First-principles data

An In atom (bonded to 6 O; 3.72 Å from the defect) at interstitial H (charge -1; as a hydroxyl; nearest metals Zn at 2.4 Å, Zn at 2.4 Å, Zn at 2.5 Å, Zn at 2.5 Å and Ga at 2.6 Å) in amorphous InGaZnO4 with a low mass density of 4.75 g cm⁻³ was studied in HSE06 on r2SCAN geometries (remark: such values missed their lab check, which had only other elements; a learned potential made the glass; it may ionize in a larger cell; metals trap two of the electrons, and in HSE06 such forms are almost never as stable as charge +1), where its indium-115 quadrupolar coupling C_Q equals 243 MHz.

An In atom (bonded to 6 O at 2.10 to 2.30 Å) in a-InGaZnO (In:Ga:Zn = 5:1:3) (quenched structure 3, no defects) was studied in r2SCAN with semicore states (remark: such values missed their lab check, which had only other elements; a learned potential made the glass), where its indium-115 quadrupolar coupling C_Q equals 230 MHz.

Within LAK on r2SCAN geometries, an In atom (bonded to 6 O; 3.84 Å from the defect) at interstitial H (charge -1; as H on metal; nearest metals Zn at 1.6 Å, In at 2.1 Å, In at 2.9 Å, In at 3.0 Å and In at 3.1 Å) in a-InGaZnO (In:Ga:Zn = 4:2:3) (remark: such values missed their lab check, which had only other elements; a learned potential made the glass; usually not the lowest form at this charge) is found to have an indium-115 quadrupolar coupling C_Q of -178 MHz.

Within r2SCAN, an In atom (bonded to 6 O; 3.54 Å from the defect) at interstitial H (charge +1; as a hydroxyl; nearest metals Ga at 2.5 Å, Ga at 2.5 Å, In at 2.6 Å, Ga at 2.9 Å and Ga at 3.3 Å) in a-InGaZnO (In:Ga:Zn = 1:2:1) (remark: such values missed their lab check, which had only other elements; a learned potential made the glass) is found to have an indium-115 quadrupolar coupling C_Q of 187 MHz and a ηQ of 0.63.

An In atom (bonded to 5 O; 3.74 Å from the defect) at an O vacancy (charge +2; the missing O was bonded to 1 In, 1 Ga and 1 Zn; nearest metals In at 2.3 Å, Zn at 2.5 Å, Ga at 2.7 Å, In at 3.4 Å and In at 3.5 Å) in a-InGaZnO (In:Ga:Zn = 1:1:4) was studied in HSE06 on r2SCAN geometries (remark: such values missed their lab check, which had only other elements; a learned potential made the glass), where its indium-115 quadrupolar coupling C_Q equals -158 MHz.

Within LAK on r2SCAN geometries, an In atom (bonded to 6 O; 2.51 Å from the defect) at interstitial H (charge +1; as a hydroxyl; nearest metals Zn at 2.4 Å, Zn at 2.5 Å, In at 2.5 Å, Zn at 2.5 Å and Ga at 2.6 Å) in amorphous In-Ga-Zn oxide (In:Ga:Zn = 5:1:6) (remark: such values missed their lab check, which had only other elements; a learned potential made the glass) is found to have an indium-115 quadrupolar coupling C_Q of -229 MHz.

An In atom (bonded to 5 O; 3.52 Å from the defect) at an O vacancy (charge +2; the missing O was bonded to 3 In and 1 Zn; nearest metals In at 2.5 Å, In at 2.5 Å, In at 2.6 Å, Zn at 2.7 Å and In at 3.3 Å) in a-InGaZnO (In:Ga:Zn = 10:1:1) was studied in r2SCAN (remark: such values missed their lab check, which had only other elements; a learned potential made the glass), where its indium-115 quadrupolar coupling C_Q equals -128 MHz and its ηQ equals 0.61.

Within HSE06 on r2SCAN geometries, an In atom (bonded to 6 O at 2.13 to 2.39 Å) in a-InGaZnO (In:Ga:Zn = 2:1:1) (quenched structure 2, no defects) (remark: such values missed their lab check, which had only other elements; a learned potential made the glass) is found to have an indium-115 quadrupolar coupling C_Q of 150 MHz.

An In atom (bonded to 6 O; 3.57 Å from the defect) at an O vacancy holding one H (charge +1; as H on metal; the missing O was bonded to 2 In and 1 Ga; nearest metals Ga at 1.9 Å, In at 2.0 Å, In at 2.1 Å, Ga at 3.4 Å and In at 3.6 Å) in a-InGaO (In:Ga = 2:1) was studied in r2SCAN (remark: such values missed their lab check, which had only other elements; a learned potential made the glass; the sign means little, as η is near 1), where its indium-115 quadrupolar coupling C_Q equals -161 MHz and its ηQ equals 0.90.

An In atom (bonded to 5 O at 2.02 to 2.16 Å) in In2O3 with an amorphous structure (quenched structure 3, no defects) was studied in r2SCAN with semicore states (remark: such values missed their lab check, which had only other elements; a learned potential made the glass), where its indium-115 quadrupolar coupling C_Q equals 92 MHz.

Within r2SCAN with semicore states, an In atom (bonded to 6 O at 2.06 to 2.51 Å) in a-InGaZnO (In:Ga:Zn = 3:1:1) (quenched structure 2, no defects) (remark: such values missed their lab check, which had only other elements; a learned potential made the glass) is found to have an indium-115 quadrupolar coupling C_Q of -292 MHz.

An In atom (bonded to 5 O; 3.43 Å from the defect) at an O vacancy (charge +2; the missing O was bonded to 2 In and 1 Ga; nearest metals Ga at 2.5 Å, In at 2.5 Å, In at 2.6 Å, Ga at 2.7 Å and In at 3.4 Å) in amorphous In-Ga oxide (In:Ga = 1:1) was studied in HSE06 on r2SCAN geometries (remark: such values missed their lab check, which had only other elements; a learned potential made the glass), where its indium-115 quadrupolar coupling C_Q equals 214 MHz.

Within HSE06 on r2SCAN geometries, an In atom (bonded to 6 O; 2.69 Å from the defect) at interstitial H (charge -1; as a hydroxyl; nearest metals In at 2.6 Å, In at 2.7 Å, In at 2.8 Å, In at 2.9 Å and In at 3.1 Å) in a-InGaO (In:Ga = 3:1) (remark: such values missed their lab check, which had only other elements; a learned potential made the glass; it may ionize in a larger cell; metals trap two of the electrons, and in HSE06 such forms are almost never as stable as charge +1; the sign means little, as η is near 1) is found to have an indium-115 quadrupolar coupling C_Q of -243 MHz.

Within r2SCAN, an In atom (bonded to 6 O at 2.07 to 2.33 Å) in amorphous In-Zn oxide (In:Zn = 5:1) (defect-free, quenched sample 1) (remark: such values missed their lab check, which had only other elements; a learned potential made the glass) is found to have an indium-115 quadrupolar coupling C_Q of 336 MHz and a ηQ of 0.47.

Within r2SCAN, an In atom (bonded to 6 O; to 5 O without the defect; 3.84 Å from the defect) at an O vacancy (charge +2; the missing O was bonded to 3 In and 1 Zn; nearest metals In at 2.1 Å, In at 2.2 Å, Zn at 2.4 Å, In at 2.8 Å and Zn at 3.5 Å) in a-InGaZnO (In:Ga:Zn = 1:1:2) (remark: such values missed their lab check, which had only other elements; a learned potential made the glass; includes a lasting rearrangement of the glass) is found to have an indium-115 quadrupolar coupling C_Q of 157 MHz and a ηQ of 0.38.